First-principles data

Formula & System & Theory & Remark & d(C–F) [angstrom] & Distance from adsorbate C to the bonded surface Cl atom [angstrom] & Distance from adsorbate C to the bonded surface Si atom [angstrom] & Δz above the uppermost heavy atom of the adsorbate-free surface [angstrom] \\
\hline
Si(111) with a full monolayer of Cl, one bound to each top Si atom & C atom (in CF2; bonded to 2 F, and to Cl and Si of the surface) of reacted CF2 (turned into CClF2 (with Cl from the slab, on Si)), adsorbate coverage of 0.87 per nm² & r2SCAN+rVV10 & other products may be lower & 1.35 & 1.76 & 1.96 & -0.1 \\